Calculations on hydrogen incorporated on the nitrogen sublattice (next to 3 Ti and 3 Zr) in Zr2Ti2CN3 [R-3m, no. 166] (1 in 12) with PBEsol yield a density of states N(E) averaged over approximately EF ± 0.4 eV of 0.322 states/eV per atom. With PBE, we obtain for CrMoN2 [P3m1] a density of states N(E) averaged over approximately EF ± 0.4 eV of 0.567 states/eV per atom. With PBEsol, we obtain for L12 ScIn3 a density of states N(E) averaged over approximately EF ± 0.4 eV of 0.414 states/eV per atom. With PBEsol, we obtain for Os [P63/mmc, no. 194] (under +1.5% of biaxial strain in the (0001) plane) a density of states N(E) averaged over approximately EF ± 0.4 eV of 0.581 states/eV per atom.